{"compound": "orthorhombic CaNbO₃", "method": "DFT-r2SCAN", "second-order elastic constant C11 [GPa]": 283, "second-order elastic constant C12 [GPa]": 110, "second-order elastic constant C13 [GPa]": 157, "second-order elastic constant C22 [GPa]": 334, "second-order elastic constant C23 [GPa]": 99.0, "second-order elastic constant C33 [GPa]": 268}
{"compound": "LaRhS₃", "space_group": "#62", "method": "DFT-r2SCAN", "second-order elastic constant C44 [GPa]": 49.5, "second-order elastic constant C55 [GPa]": 43.3, "second-order elastic constant C66 [GPa]": 66.1}
{"compound": "kyawthuite (BiSbO4)", "space_group": "C2/c", "method": "DFT-r2SCAN", "second-order elastic constant C46 [GPa]": -11.1}
{"compound": "MnAlO(PO₄)", "space_group": "#14", "method": "r2SCAN+U", "second-order elastic constant C46 [GPa]": 9.9}
{"compound": "GaTeCl", "space_group": "#58", "method": "r2SCAN+rVV10", "second-order elastic constant C44 [GPa]": 9.3, "second-order elastic constant C55 [GPa]": 27.1, "second-order elastic constant C66 [GPa]": 11.3}
{"compound": "La₈ZnSi₂", "space_group": "#12", "method": "DFT-r2SCAN", "second-order elastic constant C11 [GPa]": 52.0, "second-order elastic constant C12 [GPa]": 22.4, "second-order elastic constant C13 [GPa]": 28.0, "second-order elastic constant C22 [GPa]": 63.4, "second-order elastic constant C23 [GPa]": 37.1, "second-order elastic constant C33 [GPa]": 42.4}
{"compound": "C₁₈H₁₈Cl₂F₄N₂Pd", "space_group": "#2", "method": "r2SCAN+rVV10", "second-order elastic constant C45 [GPa]": -5.4, "second-order elastic constant C46 [GPa]": -1.9, "second-order elastic constant C56 [GPa]": 0.5}
{"compound": "PdRe₂O₈", "space_group": "#147", "method": "r2SCAN+rVV10", "second-order elastic constant C15 [GPa]": -1.3}